First-principles data

According to r2SCAN on HSE06 geometries, the O(N)-V(B) complex in hexagonal BN (at the measured lattice, charge 0, spin 1, about C2v symmetry, nucleus: B with 3 N at 1.44 to 1.45 Å, 3.7 Å from the atom with the most spin, mean of 2 alike, the lower in isotropic coupling's size of 2 such) (remark: in a test radical the isotropic part was over 25% off the all-electron value) has an isotropic ¹¹B hyperfine coupling constant of 4.93 MHz and a dipolar hyperfine coupling T of ¹¹B (A∥ = a_iso + 2T) of 0.82 MHz.